DFT results

With DFT-PBE, we obtain for a (10-10)-oriented surface of 2H-silicon carbide (space group P63mc, #186) (H-passivated thin film, t = 5.4 Å) an electron affinity of 1.62 eV.

With PBEsol+D3, we obtain for a sheet of ordered InSe0.5S0.5 (space group P-3m1, #164) (1 monolayer) (remark: doubtful) an electron affinity of 4.48 eV.

With PW91, we obtain for a (11-20)-oriented surface of Mg2AsI (space group R3m, #160) (t_film = 4.5 Å) an electron affinity of 3.38 eV.

Calculations on a (1 0 0)-oriented surface of ordered Ge0.25Si0.75 (space group Pmn21, #31) (H-passivated thin film, t = 3.9 Å) with DFT-PBE yield an electron affinity of 2.77 eV.

With DFT-PBE, we obtain for a (0 1 0)-oriented surface of rubidium aluminate (space group Pna21, #33) (t_film = 4.0 Å) an electron affinity of 1.98 eV.

With PBE0@PBE, we obtain for a sheet of ordered Sn0.5Ge0.5S (space group Pmc21, #26) (1 monolayer) (remark: doubtful) an electron affinity of 3.04 eV.

With HSE06@PBE, we obtain for a (10-10)-oriented surface of Ga2InP3 (space group P63mc, #186) (t_film = 3.4 Å) an electron affinity of 3.04 eV.

Calculations on the (010) surface of MgHf2O5 (space group Cmcm) (10.4 Å film) with DFT-r2SCAN yield an electron affinity of 3.35 eV.